We ran PET-OMAD-S (machine-learned potential) on tetragonal MgZnTe$_2$ in P$\bar{4}$m2 (+2.4% (110) biaxial strain) and found that its energy relative to the unstrained cell is 4.918 meV/atom and its mean in-plane stress, positive in tension is 1.036 GPa.

When triclinic Sb$_4$SeTe$_5$ in P1 (+1% equibiaxial strain in (010), other strain components zero) is calculated with r2SCAN+D3(BJ), the energy relative to the unstrained cell is 1.292 meV/atom and the mean in-plane stress, positive in tension is 0.662 GPa.

When 8H-ZnS in P63mc (+2% uniaxial strain along [0001], other dimensions held) is calculated with PBE, the energy relative to the unstrained cell is 2.977 meV/atom and the uniaxial stress, positive in tension is 2.569 GPa.

We ran PBE+D3(BJ) on monoclinic Sb$_2$As$_2$Se$_3$Te$_3$ in Pm (-1.2% uniaxial deformation along [100]) and found that its energy relative to the unstrained cell is 0.410 meV/atom and its uniaxial stress, positive in tension is -0.399 GPa.

When rhombohedral Sc$_2$InGaSe$_6$ in R3 (-2% (0001) biaxial strain) is calculated with PBEsol, the energy relative to the unstrained cell is 6.658 meV/atom and the mean in-plane stress, positive in tension is -2.220 GPa.

We ran PBE+D3(BJ) on rhombohedral Sb$_2$Se$_2$Te in R$\bar{3}$m (-0.5% uniaxial deformation along [1$\bar{1}$00]) and found that its energy relative to the unstrained cell is 0.135 meV/atom and its uniaxial stress, positive in tension is -0.296 GPa.

When MgZnO2 in Pmn21 (-2.4% uniaxial strain along [001], other dimensions held) is calculated with PET-MAD-S 1.6 (machine-learned potential), the energy relative to the unstrained cell is 3.630 meV/atom and the uniaxial stress, positive in tension is -4.066 GPa.

We ran PET-OMat-S (machine-learned potential) on a two-dimensional (2D) nanosheet of ZrTaSe$_4$ (isotropic in-plane strain of +0.8%) and found that its energy relative to the unstrained cell is 1.282 meV/atom and its mean in-plane stress, positive in tension is 0.666 N/m.